[PBEsol ΔSCF on r2SCAN+rVV10 geometries] bare NiSi(010), in the setting Pnma, whose b is the shortest axis, surface Ni atom (bonded to H and 4 Si, and to Al of the adsorbate; 0.2 Å above the adsorbate-free surface's top heavy atom) beside reacted AlMe3 (split into C2H6Al (on Ni and Si) and CH3 (on Si)), coverage 0.89 per nm² (remark: its lab check passed, but had no case like this; the thin slab distorts; the surface is metastable, as it has a lower form; its calibration, in a metal, may not carry over; other products may be lower): core-level Ni 2p3/2 binding energy (from the Fermi level, calibrated to one measured line) = 853.28 eV